Computed values

DFT (r2SCAN) run on Zr2NbMoC4 [R3m] finished: Vzz at the Nb nucleus = 0.55 ×10²¹ V/m², EFG asymmetry parameter η at the Nb site = 0.00, absolute value of the nuclear quadrupole coupling constant of niobium = 4.25 MHz, position of the highest-frequency peak in the niobium NQR spectrum = 0.709 MHz, Vzz at the Mo nucleus = -4.98 ×10²¹ V/m², EFG asymmetry parameter η at the Mo site = 0.00
r2SCAN+rVV10 run on PuHCl₅ [C2/c, No. 15] finished: Vzz at the H nucleus = 0.57 ×10²¹ V/m², EFG asymmetry parameter η at the H site = 0.11, absolute value of the nuclear quadrupole coupling constant of hydrogen = 0.039 MHz, position of the highest-frequency peak in the hydrogen NQR spectrum = 0.030 MHz
DFT (r2SCAN) run on RuLa₆Ge₂ [P6̄2m, No. 189] finished: Vzz at the Ru nucleus = 1.79 ×10²¹ V/m², EFG asymmetry parameter η at the Ru site = 0.00, absolute value of the nuclear quadrupole coupling constant of ruthenium = 19.9 MHz, position of the highest-frequency peak in the ruthenium NQR spectrum = 5.97 MHz, Vzz at the Ge nucleus = -0.65 ×10²¹ V/m², EFG asymmetry parameter η at the Ge site = 0.00
DFT (r2SCAN) run on Rh₅CoMg₂B₂ [P4/mbm, No. 127] finished: Vzz at the Mg nucleus = -0.42 ×10²¹ V/m², EFG asymmetry parameter η at the Mg site = 0.05, absolute value of the nuclear quadrupole coupling constant of magnesium = 2.01 MHz, position of the highest-frequency peak in the magnesium NQR spectrum = 0.604 MHz, Vzz at the Co nucleus = 2.29 ×10²¹ V/m², EFG asymmetry parameter η at the Co site = 0.00
DFT (r2SCAN) run on Cu₃Pd₂Y [P6/mmm, No. 191] finished: Vzz at the Y nucleus = 11.5 ×10²¹ V/m², EFG asymmetry parameter η at the Y site = 0.00, Vzz at the Pd nucleus = -5.69 ×10²¹ V/m², EFG asymmetry parameter η at the Pd site = 0.00, absolute value of the nuclear quadrupole coupling constant of palladium = 90.9 MHz, position of the highest-frequency peak in the palladium NQR spectrum = 27.3 MHz
DFT (r2SCAN) run on SnIn₂Pd₂RhY₃ [Amm2, No. 38] finished: Vzz at the Rh nucleus = 6.49 ×10²¹ V/m², EFG asymmetry parameter η at the Rh site = 0.03, Vzz at the Pd nucleus = 16.2 ×10²¹ V/m², EFG asymmetry parameter η at the Pd site = 0.08, absolute value of the nuclear quadrupole coupling constant of palladium = 259 MHz, position of the highest-frequency peak in the palladium NQR spectrum = 77.7 MHz
DFT (r2SCAN) run on Cu₄Ni₂Y [I4/mmm, No. 139] finished: Vzz at the Cu nucleus = 4.53 ×10²¹ V/m², EFG asymmetry parameter η at the Cu site = 0.93, absolute value of the nuclear quadrupole coupling constant of copper = 24.1 MHz, position of the highest-frequency peak in the copper NQR spectrum = 13.7 MHz
DFT (r2SCAN) run on PbCuCe [P6₃/mmc, No. 194] finished: Vzz at the Cu nucleus = 5.09 ×10²¹ V/m², EFG asymmetry parameter η at the Cu site = 0.00, absolute value of the nuclear quadrupole coupling constant of copper = 27.1 MHz, position of the highest-frequency peak in the copper NQR spectrum = 13.5 MHz